First-principles data

DD-RSH-CAM gives MgCd$_2$WO$_6$ (magnesium cadmium tungsten oxide) in R3, No. 146 (at a pressure of 7.5 GPa) a calculated minimum direct band gap of 5.202 eV.

LDA gives 1T-platinum disulfide (biaxial ε$_∥$ = +1.5%, (10$\bar{1}$0) plane) a lowest zone-center optical phonon frequency (negative if imaginary) of 291.1 cm-1.

r²SCAN gives CdCo3O4 in R-3m (remark: not the ground state) a formation energy of -0.98 eV atom⁻¹.

LMBJ gives In$_3$Ga$_2$P$_2$Sb$_3$ in C2, No. 5 (+1.6% biaxial strain parallel to (010), zero out-of-plane strain) a calculated minimum direct band gap of 0.673 eV.